Computed values

compound & space group & system & theory & remark & density of states within about 0.4 eV of the Fermi energy [states/eV per atom] \\
\hline
NbTiZr$_4$N$_6$ & P3m1, No. 156 & neutral Ti monovacancy (V$_{\mathrm{Ti}}$), 48-atom simulation cell & DFT-PBEsol & - & 0.329 \\
BiPd$_5$Se & P4/mmm, No. 123 & neutral Pd-on-Bi antisite defect (Pd$_{\mathrm{Bi}}$), 28-atom simulation cell & DFT (LDA) & doubtful: the average over energy may be far from the value at the Fermi level itself, and can even change the other way & 0.678 \\